LDA+SOC predicts that 1T-TiSe2 (uniaxial strain ε = +1.5% along [11-20]) has a DOS near EF (about ±0.2 eV) of 0.345 states/eV per atom and an average band velocity magnitude at EF of 3.397 10⁵ m/s.

r2SCAN+rVV10 gives Au6LaSi2 (space group P4/mmm) (under biaxial strain of +0.8% in the (001) plane) a DOS near EF (about ±0.2 eV) of 0.366 states/eV per atom, a strain energy of 0.296 meV per atom and a mean biaxial stress (tension positive) of 0.349 GPa.

PBEsol predicts that Cu2Ba2PAs (space group P-6m2) (under biaxial strain of -1.5% in the (10-10) plane) has a DOS near EF (about ±0.2 eV) of 0.144 states/eV per atom, a strain energy of 4.297 meV per atom and a mean biaxial stress (tension positive) of -1.959 GPa.

optPBE-vdW predicts that Ni2Pt3Fe2 (space group C2/m) has a DOS near EF (about ±0.2 eV) of 1.008 states/eV per atom, a spin polarization near the Fermi level of -42.47 % and a largest on-site spin moment of 2.803 μB.

PBEsol predicts that SrMg2Cd6 (space group Immm) (remark: doubtful) has a DOS near EF (about ±0.2 eV) of 0.314 states/eV per atom.

r2SCAN+SOC gives GaNi6Ti (space group P4/mmm) (under +3.6% shear between [100] and [001]) a DOS near EF (about ±0.2 eV) of 0.760 states/eV per atom.

HSE06 gives InCaBr6 (space group Fm-3m) a DOS near EF (about ±0.2 eV) of 0.980 states/eV per atom.

HSE06 predicts that VZrS2Se2 (space group P-6m2) has a DOS near EF (about ±0.2 eV) of 0.149 states/eV per atom, a spin polarization near the Fermi level of 55.57 % and a largest on-site spin moment of 1.427 μB.

PBEsol gives PtBa4TeI2 (space group P2/m) a DOS near EF (about ±0.2 eV) of 0.783 states/eV per atom.

mBEEF gives orthorhombic WP a DOS near EF (about ±0.2 eV) of 0.355 states/eV per atom.

MS-B86bl predicts that LaIrSbO6 (space group P312) has a DOS near EF (about ±0.2 eV) of 0.503 states/eV per atom, a spin polarization near the Fermi level of -94.02 % and a largest on-site spin moment of 0.650 μB.

PBEsol predicts that W3HfC2N2 (space group R-3m) has a DOS near EF (about ±0.2 eV) of 0.545 states/eV per atom, a G_Hill of 74.50 GPa, a VRH-averaged elastic modulus E of 208.3 GPa, a second-order elastic constant C11 of 469.8 GPa, a second-order elastic constant C12 of 241.0 GPa and a second-order elastic constant C13 of 306.1 GPa.

LDA predicts that TaAs (space group Fm-3m) has a DOS near EF (about ±0.2 eV) of 0.786 states/eV per atom and an average band velocity magnitude at EF of 6.090 10⁵ m/s.

optB88-vdW gives BiSnGa (space group I4mm) ((100) in-plane biaxial strain of +1%, no out-of-plane cell relaxation) a DOS near EF (about ±0.2 eV) of 0.528 states/eV per atom and an average band velocity magnitude at EF of 10.44 10⁵ m/s.

WC predicts that Ir7Zn (space group Fm-3m) (remark: doubtful) has a DOS near EF (about ±0.2 eV) of 0.757 states/eV per atom.

optB88-vdW gives Ag2Mo5 (space group C2/m) a DOS near EF (about ±0.2 eV) of 0.766 states/eV per atom.